DFT results

Calculations on Ca2Pd2Ag in Immm (r2SCAN structure, axes a < b < c) with GGA-PBEsol yield a ballistic conductance per unit area across the (111) plane of 0.465 ×10¹⁵ S/m².

Calculations on α-zirconium diantimonide (r2SCAN structure, axes c < a < b) with GGA-PBEsol yield a ballistic conductance per unit area across the (111) plane of 0.0983 ×10¹⁵ S/m².

With GGA-PBEsol, we obtain for YAu3 in Pmmn (r2SCAN structure, axes a < c < b) a ballistic conductance per unit area across the (001) plane of 0.382 ×10¹⁵ S/m², a ballistic conductance per unit area across the (100) plane of 0.456 ×10¹⁵ S/m², a ballistic conductance per unit area across the (010) plane of 0.513 ×10¹⁵ S/m², a ballistic conductance per unit area across the (110) plane of 0.476 ×10¹⁵ S/m², a ballistic conductance per unit area across the (101) plane of 0.442 ×10¹⁵ S/m² and a ballistic conductance per unit area across the (011) plane of 0.464 ×10¹⁵ S/m².

Calculations on CsCl-type LuPd in Pm-3m (r2SCAN structure) with HSE yield a ballistic conductance per unit area across the (001) plane of 0.797 ×10¹⁵ S/m², a ballistic conductance per unit area across the (110) plane of 0.901 ×10¹⁵ S/m² and a ballistic conductance per unit area across the (111) plane of 0.942 ×10¹⁵ S/m².

Calculations on D022 niobium trialuminide (D022 structure) with LAK (remark: not checked against measurements) yield a ballistic conductance per unit area across the (001) plane of 0.105 ×10¹⁵ S/m², a ballistic conductance per unit area across the (100) plane of 0.0827 ×10¹⁵ S/m², a ballistic conductance per unit area across the (110) plane of 0.0806 ×10¹⁵ S/m², a ballistic conductance per unit area across the (101) plane of 0.0911 ×10¹⁵ S/m², a ballistic conductance per unit area across the (111) plane of 0.0866 ×10¹⁵ S/m² and a mean ballistic G/A, averaged over all planes of 0.0942 ×10¹⁵ S/m².

Calculations on CaPdIn4 in Cmcm (r2SCAN structure, axes a < c < b) with LAK yield a ballistic conductance per unit area across the (111) plane of 0.507 ×10¹⁵ S/m².

Calculations on YIrSi in Pnma (r2SCAN structure, axes b < a < c) with r²SCAN yield a ballistic conductance per unit area across the (111) plane of 0.289 ×10¹⁵ S/m².

With GGA-PBEsol, we obtain for La2Ru3Ge5 in Ibam (r2SCAN structure, axes c < a < b) a ballistic conductance per unit area across the (001) plane of 0.121 ×10¹⁵ S/m², a ballistic conductance per unit area across the (100) plane of 0.0987 ×10¹⁵ S/m², a ballistic conductance per unit area across the (010) plane of 0.0746 ×10¹⁵ S/m², a ballistic conductance per unit area across the (110) plane of 0.0946 ×10¹⁵ S/m², a ballistic conductance per unit area across the (101) plane of 0.122 ×10¹⁵ S/m² and a ballistic conductance per unit area across the (011) plane of 0.115 ×10¹⁵ S/m².

With RPBE, we obtain for fluorite-type cobalt disilicide in Fm-3m (remark: not checked against measurements) a ballistic conductance per unit area across the (001) plane of 0.784 ×10¹⁵ S/m², a ballistic conductance per unit area across the (110) plane of 0.783 ×10¹⁵ S/m², a ballistic conductance per unit area across the (111) plane of 0.811 ×10¹⁵ S/m² and a mean ballistic G/A, averaged over all planes of 0.791 ×10¹⁵ S/m².

Calculations on NaPt3B in P6/mmm (r2SCAN structure) with r2SCAN+SOC yield a ballistic conductance per unit area across the (0001) plane of 0.528 ×10¹⁵ S/m², a ballistic conductance per unit area across the (10-10) plane of 0.494 ×10¹⁵ S/m², a ballistic conductance per unit area across the (11-20) plane of 0.515 ×10¹⁵ S/m² and a ballistic conductance per unit area across the (10-11) plane of 0.564 ×10¹⁵ S/m².

With GGA-PBEsol, we obtain for La3MgBi5 in P63/mcm (r2SCAN structure) (remark: without dispersion, so weakly bound layers or chains may lie too far apart) a ballistic conductance per unit area across the (0001) plane of 0.276 ×10¹⁵ S/m², a ballistic conductance per unit area across the (10-10) plane of 0.200 ×10¹⁵ S/m², a ballistic conductance per unit area across the (11-20) plane of 0.202 ×10¹⁵ S/m² and a ballistic conductance per unit area across the (10-11) plane of 0.267 ×10¹⁵ S/m².

Calculations on Sc2Ir in Fd-3m (r2SCAN structure) with HSE yield a ballistic conductance per unit area across the (001) plane of 0.227 ×10¹⁵ S/m², a ballistic conductance per unit area across the (110) plane of 0.237 ×10¹⁵ S/m² and a ballistic conductance per unit area across the (111) plane of 0.240 ×10¹⁵ S/m².

With LAK, we obtain for ZrBe5 in P6/mmm (r2SCAN structure) a ballistic conductance per unit area across the (0001) plane of 0.356 ×10¹⁵ S/m², a ballistic conductance per unit area across the (10-10) plane of 0.396 ×10¹⁵ S/m², a ballistic conductance per unit area across the (11-20) plane of 0.394 ×10¹⁵ S/m² and a ballistic conductance per unit area across the (10-11) plane of 0.386 ×10¹⁵ S/m².

With r2SCAN+SOC, we obtain for SrPdSi in P213 (r2SCAN structure) a ballistic conductance per unit area across the (001) plane of 0.171 ×10¹⁵ S/m², a ballistic conductance per unit area across the (110) plane of 0.183 ×10¹⁵ S/m² and a ballistic conductance per unit area across the (111) plane of 0.189 ×10¹⁵ S/m².

Calculations on RhHg2 in P4/mmm (r2SCAN structure) with LAK yield a ballistic conductance per unit area across the (001) plane of 0.484 ×10¹⁵ S/m², a ballistic conductance per unit area across the (100) plane of 0.436 ×10¹⁵ S/m², a ballistic conductance per unit area across the (110) plane of 0.550 ×10¹⁵ S/m², a ballistic conductance per unit area across the (101) plane of 0.440 ×10¹⁵ S/m² and a ballistic conductance per unit area across the (111) plane of 0.420 ×10¹⁵ S/m².

Calculations on LuZnSn2 in P4/nmm (r2SCAN structure) with LAK yield a ballistic conductance per unit area across the (001) plane of 0.408 ×10¹⁵ S/m², a ballistic conductance per unit area across the (100) plane of 0.585 ×10¹⁵ S/m², a ballistic conductance per unit area across the (110) plane of 0.538 ×10¹⁵ S/m², a ballistic conductance per unit area across the (101) plane of 0.562 ×10¹⁵ S/m² and a ballistic conductance per unit area across the (111) plane of 0.531 ×10¹⁵ S/m².

Calculations on Al2Ti in Cmmm (r2SCAN structure, axes a < c < b) with HSE yield a ballistic conductance per unit area across the (001) plane of 0.334 ×10¹⁵ S/m², a ballistic conductance per unit area across the (100) plane of 0.471 ×10¹⁵ S/m², a ballistic conductance per unit area across the (010) plane of 0.406 ×10¹⁵ S/m², a ballistic conductance per unit area across the (110) plane of 0.457 ×10¹⁵ S/m², a ballistic conductance per unit area across the (101) plane of 0.420 ×10¹⁵ S/m² and a ballistic conductance per unit area across the (011) plane of 0.340 ×10¹⁵ S/m².

With HSE, we obtain for CaPt5 in P6/mmm (r2SCAN structure) a ballistic conductance per unit area across the (0001) plane of 0.743 ×10¹⁵ S/m², a ballistic conductance per unit area across the (10-10) plane of 0.525 ×10¹⁵ S/m², a ballistic conductance per unit area across the (11-20) plane of 0.536 ×10¹⁵ S/m² and a ballistic conductance per unit area across the (10-11) plane of 0.724 ×10¹⁵ S/m².

With GGA-PBEsol, we obtain for Al5Mo in R-3c (remark: not checked against measurements) a ballistic conductance per unit area across the (0001) plane of 0.378 ×10¹⁵ S/m², a ballistic conductance per unit area across the (10-10) plane of 0.344 ×10¹⁵ S/m², a ballistic conductance per unit area across the (11-20) plane of 0.340 ×10¹⁵ S/m², a ballistic conductance per unit area across the (10-11) plane of 0.346 ×10¹⁵ S/m² and a mean ballistic G/A, averaged over all planes of 0.350 ×10¹⁵ S/m².

Calculations on MgAg2In in Fm-3m with TASK (remark: not checked against measurements; the lattice has imaginary phonons at 295 K in one or more functionals) yield a ballistic conductance per unit area across the (001) plane of 0.618 ×10¹⁵ S/m², a ballistic conductance per unit area across the (110) plane of 0.607 ×10¹⁵ S/m², a ballistic conductance per unit area across the (111) plane of 0.629 ×10¹⁵ S/m² and a mean ballistic G/A, averaged over all planes of 0.617 ×10¹⁵ S/m².

With r2SCAN+SOC, we obtain for ZrBi in Cmcm (r2SCAN structure, axes a < b < c) a ballistic conductance per unit area across the (111) plane of 0.225 ×10¹⁵ S/m².

With LAK, we obtain for La3Ta2N6 in I4/mmm (r2SCAN structure) a ballistic conductance per unit area across the (001) plane of 0.0247 ×10¹⁵ S/m², a ballistic conductance per unit area across the (100) plane of 0.232 ×10¹⁵ S/m², a ballistic conductance per unit area across the (110) plane of 0.246 ×10¹⁵ S/m², a ballistic conductance per unit area across the (101) plane of 0.227 ×10¹⁵ S/m² and a ballistic conductance per unit area across the (111) plane of 0.244 ×10¹⁵ S/m².

With r²SCAN, we obtain for SrPb in Cmcm (r2SCAN structure, axes c < a < b) a ballistic conductance per unit area across the (111) plane of 0.229 ×10¹⁵ S/m².

Calculations on FeB-type titanium monosilicide with LAK (remark: not checked against measurements) yield a ballistic conductance per unit area across the (111) plane of 0.239 ×10¹⁵ S/m² and a mean ballistic G/A, averaged over all planes of 0.236 ×10¹⁵ S/m².

With GGA-PBEsol, we obtain for PbTa3S6 in P63/mcm (r2SCAN structure) a ballistic conductance per unit area across the (0001) plane of 0.0629 ×10¹⁵ S/m², a ballistic conductance per unit area across the (10-10) plane of 0.245 ×10¹⁵ S/m², a ballistic conductance per unit area across the (11-20) plane of 0.247 ×10¹⁵ S/m² and a ballistic conductance per unit area across the (10-11) plane of 0.233 ×10¹⁵ S/m².

Calculations on CaGe in Cmcm (r2SCAN structure, axes c < a < b) with GGA-PBEsol yield a ballistic conductance per unit area across the (001) plane of 0.380 ×10¹⁵ S/m², a ballistic conductance per unit area across the (100) plane of 0.261 ×10¹⁵ S/m², a ballistic conductance per unit area across the (010) plane of 0.192 ×10¹⁵ S/m², a ballistic conductance per unit area across the (110) plane of 0.265 ×10¹⁵ S/m², a ballistic conductance per unit area across the (101) plane of 0.341 ×10¹⁵ S/m² and a ballistic conductance per unit area across the (011) plane of 0.362 ×10¹⁵ S/m².

With r²SCAN, we obtain for Mo5SiB2 in I4/mcm (r2SCAN structure) a ballistic conductance per unit area across the (001) plane of 0.780 ×10¹⁵ S/m², a ballistic conductance per unit area across the (100) plane of 0.678 ×10¹⁵ S/m², a ballistic conductance per unit area across the (110) plane of 0.681 ×10¹⁵ S/m², a ballistic conductance per unit area across the (101) plane of 0.734 ×10¹⁵ S/m² and a ballistic conductance per unit area across the (111) plane of 0.717 ×10¹⁵ S/m².

With r2SCAN+SOC, we obtain for Y4Co3Ga16 in P4/mmm (r2SCAN structure) a ballistic conductance per unit area across the (001) plane of 0.0925 ×10¹⁵ S/m², a ballistic conductance per unit area across the (100) plane of 0.223 ×10¹⁵ S/m², a ballistic conductance per unit area across the (110) plane of 0.215 ×10¹⁵ S/m², a ballistic conductance per unit area across the (101) plane of 0.204 ×10¹⁵ S/m² and a ballistic conductance per unit area across the (111) plane of 0.204 ×10¹⁵ S/m².

Calculations on C14 YOs2 in P63/mmc (r2SCAN structure) with LAK yield a ballistic conductance per unit area across the (0001) plane of 0.778 ×10¹⁵ S/m², a ballistic conductance per unit area across the (10-10) plane of 0.595 ×10¹⁵ S/m², a ballistic conductance per unit area across the (11-20) plane of 0.605 ×10¹⁵ S/m² and a ballistic conductance per unit area across the (10-11) plane of 0.693 ×10¹⁵ S/m².

Calculations on W2CoB2 in Immm with LAK (remark: not checked against measurements) yield a ballistic conductance per unit area across the (001) plane of 0.552 ×10¹⁵ S/m², a ballistic conductance per unit area across the (100) plane of 0.731 ×10¹⁵ S/m², a ballistic conductance per unit area across the (010) plane of 0.858 ×10¹⁵ S/m², a ballistic conductance per unit area across the (110) plane of 0.762 ×10¹⁵ S/m², a ballistic conductance per unit area across the (101) plane of 0.706 ×10¹⁵ S/m² and a ballistic conductance per unit area across the (011) plane of 0.783 ×10¹⁵ S/m².

With r2SCAN+SOC, we obtain for Sr5Sn3 in I4/mcm (r2SCAN structure) (remark: the structure isn't fully relaxed; its Fermi surface is small, so slight doping could change this greatly) a ballistic conductance per unit area across the (001) plane of 0.0199 ×10¹⁵ S/m², a ballistic conductance per unit area across the (100) plane of 0.0272 ×10¹⁵ S/m², a ballistic conductance per unit area across the (110) plane of 0.0283 ×10¹⁵ S/m², a ballistic conductance per unit area across the (101) plane of 0.0266 ×10¹⁵ S/m² and a ballistic conductance per unit area across the (111) plane of 0.0278 ×10¹⁵ S/m².

Calculations on Sc3Cu4Si4 in Immm (r2SCAN structure, axes a < b < c) with HSE yield a ballistic conductance per unit area across the (111) plane of 0.305 ×10¹⁵ S/m².